Computed values

Crystal, System, Functional, Remark, Result
chlorine–palladium neutral-atom pair in isolation, "lowest-energy electronic solution found, vs. two non-interacting atoms", scalar-relativistic PBE0, not checked against measurements, interatomic potential energy U(r) at r = 1.2 Å 40.96 eV; interatomic potential energy U(r) at r = 1.3 Å 25.32 eV; interatomic potential energy U(r) at r = 1.4 Å 15.15 eV; interatomic potential energy U(r) at r = 1.5 Å 8.474 eV; interatomic potential energy U(r) at r = 1.6 Å 4.099 eV; interatomic potential energy U(r) at r = 1.8 Å -0.605 eV
arsenic–tungsten neutral-atom pair in isolation, "lowest-energy electronic solution found, vs. two non-interacting atoms", scalar-relativistic CCSD(T), "not checked against measurements; lacks spin-orbit coupling, which matters here", interatomic potential energy U(r) at r = 1.8 Å 0.776 eV; interatomic potential energy U(r) at r = 2 Å -2.577 eV; interatomic potential energy U(r) at r = 2.2 Å -3.370 eV
an isolated pair of neutral Be and Hg atoms, "lowest electronic state found, relative to the separate atoms", scalar-relativistic Hartree-Fock, not checked against measurements, interatomic potential energy U(r) at r = 1 Å 48.38 eV; interatomic potential energy U(r) at r = 1.1 Å 32.04 eV; interatomic potential energy U(r) at r = 1.2 Å 21.71 eV; interatomic potential energy U(r) at r = 1.3 Å 14.98 eV; interatomic potential energy U(r) at r = 1.4 Å 10.48 eV; interatomic potential energy U(r) at r = 1.5 Å 7.416 eV
tungsten–bismuth neutral-atom pair in isolation, "lowest-energy electronic solution found, vs. two non-interacting atoms", scalar-relativistic PBE0, not checked against measurements, interatomic potential energy U(r) at r = 0.45 Å 8054.3 eV; interatomic potential energy U(r) at r = 0.5 Å 5587.1 eV; interatomic potential energy U(r) at r = 0.6 Å 2892.7 eV; interatomic potential energy U(r) at r = 0.7 Å 1615.6 eV; interatomic potential energy U(r) at r = 0.8 Å 943.9 eV; interatomic potential energy U(r) at r = 0.9 Å 572.5 eV
titanium–cadmium neutral-atom pair in isolation, "lowest-energy electronic solution found, vs. two non-interacting atoms", scalar-relativistic r2SCAN, not checked against measurements; r2SCAN's free Ti atom has a configuration that isn't the lowest in CCSD(T), interatomic potential energy U(r) at r = 1.6 Å 13.23 eV; interatomic potential energy U(r) at r = 1.8 Å 6.067 eV; interatomic potential energy U(r) at r = 2 Å 2.579 eV; interatomic potential energy U(r) at r = 2.2 Å 0.844 eV; interatomic potential energy U(r) at r = 2.4 Å 0.008 eV; interatomic potential energy U(r) at r = 2.6 Å -0.356 eV
cobalt–bromine neutral-atom pair in isolation, "lowest-energy electronic solution found, vs. two non-interacting atoms", scalar-relativistic r2SCAN, not checked against measurements; r2SCAN's free Co atom has a configuration that isn't the lowest in CCSD(T), interatomic potential energy U(r) at r = 0.9 Å 169.2 eV; interatomic potential energy U(r) at r = 1 Å 102.1 eV; interatomic potential energy U(r) at r = 1.1 Å 62.28 eV; interatomic potential energy U(r) at r = 1.2 Å 37.99 eV; interatomic potential energy U(r) at r = 1.3 Å 22.86 eV; interatomic potential energy U(r) at r = 1.4 Å 13.19 eV
scandium–krypton neutral-atom pair in isolation, "lowest-energy electronic solution found, vs. two non-interacting atoms", scalar-relativistic r2SCAN, not checked against measurements, interatomic potential energy U(r) at r = 3.25 Å 0.103 eV; interatomic potential energy U(r) at r = 3.5 Å 0.057 eV
an isolated pair of neutral Be and Mo atoms, "lowest electronic state found, relative to the separate atoms", scalar-relativistic ωB97M-V, not checked against measurements, interatomic potential energy U(r) at r = 0.8 Å 83.48 eV; interatomic potential energy U(r) at r = 0.9 Å 51.25 eV; interatomic potential energy U(r) at r = 1 Å 31.61 eV; interatomic potential energy U(r) at r = 1.1 Å 19.91 eV; interatomic potential energy U(r) at r = 1.2 Å 13.08 eV; interatomic potential energy U(r) at r = 1.3 Å 8.943 eV
cobalt–palladium neutral-atom pair in isolation, "lowest-energy electronic solution found, vs. two non-interacting atoms", scalar-relativistic r2SCAN, not checked against measurements; r2SCAN's free Co atom has a configuration that isn't the lowest in CCSD(T), interatomic potential energy U(r) at r = 0.9 Å 193.1 eV; interatomic potential energy U(r) at r = 1 Å 118.7 eV; interatomic potential energy U(r) at r = 1.1 Å 73.38 eV; interatomic potential energy U(r) at r = 1.2 Å 45.00 eV; interatomic potential energy U(r) at r = 1.3 Å 27.24 eV; interatomic potential energy U(r) at r = 1.4 Å 16.13 eV
gallium–gold neutral-atom pair in isolation, "lowest-energy electronic solution found, vs. two non-interacting atoms", scalar-relativistic r2SCAN, not checked against measurements, interatomic potential energy U(r) at r = 0.8 Å 505.0 eV; interatomic potential energy U(r) at r = 0.9 Å 310.4 eV; interatomic potential energy U(r) at r = 1 Å 195.1 eV; interatomic potential energy U(r) at r = 1.1 Å 123.3 eV; interatomic potential energy U(r) at r = 1.2 Å 77.26 eV; interatomic potential energy U(r) at r = 1.3 Å 47.72 eV
lutetium–iridium neutral-atom pair in isolation, "lowest-energy electronic solution found, vs. two non-interacting atoms", scalar-relativistic Hartree-Fock, not checked against measurements, interatomic potential energy U(r) at r = 1 Å 269.4 eV
lutetium–tungsten neutral-atom pair in isolation, "lowest-energy electronic solution found, vs. two non-interacting atoms", scalar-relativistic Hartree-Fock, "not checked against measurements; lacks spin-orbit coupling, which matters here", interatomic potential energy U(r) at r = 1.8 Å 8.137 eV; interatomic potential energy U(r) at r = 2 Å 4.165 eV; interatomic potential energy U(r) at r = 2.2 Å 1.986 eV